{"compound": "monoclinic NaTl2USe4", "space_group": "P2/m, No. 10", "method": "r2SCAN+rVV10 shifted to the HSE06 gap", "refractive index at 589 nm (at 30° from a)": 3.08, "refractive index at 589 nm (along b)": 3.38, "refractive index at 589 nm (at 13° from c)": 3.63}
{"compound": "triclinic Ba2PdH2S10O34", "space_group": "P-1, No. 2", "method": "r2SCAN shifted to the HSE06 gap", "refractive index at 589 nm (at 47° from a)": 1.59, "refractive index at 589 nm (at 45° from a)": 1.64, "refractive index at 589 nm (at 13° from b)": 1.64}
{"compound": "triclinic C10H13NO3", "space_group": "P-1, No. 2", "method": "r2SCAN+rVV10 shifted to the HSE06 gap", "refractive index at 589 nm (at 19° from b)": 1.52, "refractive index at 589 nm (at 21° from a)": 1.85, "refractive index at 589 nm (at 20° from c)": 2.08}
{"compound": "C6H7N3", "space_group": "P21/c", "method": "r2SCAN+rVV10 shifted to the HSE06 gap", "refractive index at 589 nm (at 31° from a)": 1.51, "refractive index at 589 nm (at 37° from c)": 1.83, "refractive index at 589 nm (along b)": 1.99}
{"compound": "tetragonal CaMg30CoO32", "space_group": "P4/mmm, No. 123", "method": "r2SCAN+U shifted to the HSE06 gap", "refractive index at 589 nm (across c)": 1.71, "refractive index at 589 nm (along c)": 1.72}
{"compound": "triclinic AlTi3S6", "space_group": "P-1, No. 2", "method": "r2SCAN shifted to the HSE06 gap", "refractive index at 589 nm (at 9° from a)": 0.81, "refractive index at 589 nm (at 39° from b)": 1.72, "refractive index at 589 nm (perpendicular to the ab plane)": 2.85}
{"compound": "SrY4Si3O13", "space_group": "P63", "method": "r2SCAN shifted to the HSE06 gap", "refractive index at 589 nm (across c)": 1.82, "refractive index at 589 nm (along c)": 1.81}
{"compound": "BaSm2S4", "space_group": "Pnma", "method": "r2SCAN+rVV10 shifted to the HSE06 gap", "refractive index at 589 nm (along a)": 2.46, "refractive index at 589 nm (along b)": 2.52, "refractive index at 589 nm (along c)": 2.51}
{"compound": "monoclinic K2LaCeTe4", "space_group": "P2/m, No. 10", "method": "r2SCAN+rVV10 shifted to the HSE06 gap", "refractive index at 589 nm (perpendicular to the ab plane)": 2.34, "refractive index at 589 nm (along b)": 2.52, "refractive index at 589 nm (along a)": 2.53}
{"compound": "orthorhombic Ba2HfSe3S", "space_group": "Immm, No. 71", "method": "r2SCAN+rVV10 shifted to the HSE06 gap", "refractive index at 589 nm (along a)": 2.92, "refractive index at 589 nm (along b)": 3.01, "refractive index at 589 nm (along c)": 2.94}
{"compound": "triclinic Y4NiCr3O12", "space_group": "P-1, No. 2", "method": "r2SCAN+U shifted to the HSE06 gap", "refractive index at 589 nm (at 36° from c)": 2.00, "refractive index at 589 nm (at 49° from a)": 2.11, "refractive index at 589 nm (at 32° from b)": 2.39}
{"compound": "monoclinic BiGaGeO5", "space_group": "C2/c, No. 15", "method": "r2SCAN shifted to the HSE06 gap + SOC", "refractive index at 589 nm (at 16° from a)": 2.18, "refractive index at 589 nm (at 39° from c)": 2.23, "refractive index at 589 nm (along b)": 2.23}